First-principles data

r²SCAN run on K₂RhH₂F₈ (P2₁/c) finished: Rh local moment = 0.57 μ_B
r²SCAN+rVV10 run on rubidium tetrachlorocuprate (Rb₂CuCl₄) (Cmce) finished: Cu local moment = 0.59 μ_B
r²SCAN run on Ba2Sr2Zn (I4/mmm) finished: Ba local moment = 0.04 μ_B, Zn local moment = 0.14 μ_B
r²SCAN run on Zr₄MnIr₃ intermetallic (I4/mmm) finished: Zr local moment = -0.15 μ_B, Mn local moment = 3.57 μ_B
r²SCAN run on Sc₆RuPd intermetallic (I4/mmm) finished: Pd local moment = 0.08 μ_B
r²SCAN+rVV10 run on sodium plutonium tin bromide NaPuSn₂Br₈ (P1̄) finished: Pu local moment = 4.81 μ_B
r²SCAN run on Hf₃CoRhCuAl₃ (P6̄) finished: Hf local moment = -0.05 μ_B, Co local moment = 0.90 μ_B, Rh local moment = -0.09 μ_B
r²SCAN run on La₂Mn₂Fe₁₅ intermetallic (R3̄m) finished: La local moment = -0.33 μ_B, Mn local moment = 3.43 μ_B
r²SCAN+rVV10 run on potassium protactinium uranium selenide K₂Pa₂USe₆ (C2/m) finished: Pa local moment = 1.23 μ_B, U local moment = 2.62 μ_B
r²SCAN run on CsRh(HF₂)F₄ (P1̄) finished: Rh local moment = 0.55 μ_B
r²SCAN+rVV10 run on Rb3Y2UTe6 (C2/m) finished: U local moment = 2.82 μ_B
r²SCAN+U run on lithium plutonium chloride LiPuCl₅ (C2/c) finished: Pu local moment = 3.86 μ_B
r²SCAN run on MgFePt₆ intermetallic (P4/mmm) finished: Fe local moment = 3.56 μ_B
r²SCAN+rVV10 run on Cs4Sc3NpSe8 (R-3m) finished: Np local moment = 3.67 μ_B
r²SCAN run on NbFe₄Ga intermetallic (F4̄3m) finished: Nb local moment = -0.98 μ_B, Fe local moment = 2.40 μ_B, Ga local moment = -0.08 μ_B
r²SCAN+U run on Co₂Fe₃P₆TeO₂₄ (P1) finished: Te local moment = 0.12 μ_B
r²SCAN run on Am5Ta2O12 (C2/m) finished: Ta local moment = 0.05 μ_B
r²SCAN+U+rVV10 run on francium iron chloride Fr₂FeCl₆ (Fm3̄m) finished: Fe local moment = 3.78 μ_B
r²SCAN run on EuCd(OH)₂Cl₂ (P3m1) finished: Eu local moment = 6.61 μ_B
r²SCAN run on SrScSn intermetallic (Pnma) finished: Sr local moment = 0.07 μ_B, Sc local moment = 0.54 μ_B, Sn local moment = -0.05 μ_B
r²SCAN+U run on gadolinium yttrium iron oxide GdY₃Fe₄O₁₂ (Pm) finished: Gd local moment = 6.85 μ_B
r²SCAN run on uranium nickel antimonide U₃Ni₃Sb₄ (I4̄3d) finished: Ni local moment = -0.22 μ_B, Sb local moment = -0.05 μ_B
r²SCAN+U+rVV10 run on cesium nickel bromide Cs₂NiBr₅ (I4mm) finished: Ni local moment = 1.27 μ_B
r²SCAN+U+rVV10 run on manganese tin bromide MnSn₅Br₁₂ (C2/m) finished: Mn local moment = 4.58 μ_B
r²SCAN+U run on barium calcium titanium fluoride BaCaTiF₇ (P2₁/c) finished: Ti local moment = 0.70 μ_B
r²SCAN+U run on cesium calcium plutonium chloride Cs₄Ca₃PuCl₁₂ (Im3̄m) finished: Pu local moment = 5.44 μ_B
r²SCAN+U run on Ni2MnRhO6 (R3) finished: Mn local moment = 2.91 μ_B, Rh local moment = -0.34 μ_B
r²SCAN run on titanium manganese boride Ti₃Mn₅B₂ (P4/mbm) finished: B local moment = -0.18 μ_B
r²SCAN run on Ba₃Sr₃AgZn₂ intermetallic (P6̄2m) finished: Ag local moment = 0.06 μ_B, Zn local moment = -0.10 μ_B
r²SCAN+rVV10 run on C₁₁H₁₂Cl₄CuN₂ (C2/c) finished: Cu local moment = 0.58 μ_B
r²SCAN run on calcium manganese nickel arsenide CaMnNiAs₂ (I4̄m2) finished: Mn local moment = 3.53 μ_B, Ni local moment = -0.03 μ_B, As local moment = -0.08 μ_B
r²SCAN+rVV10 run on C₁₂H₁₂CoN₁₀O₁₀S₂ (P1̄) finished: Co local moment = 2.56 μ_B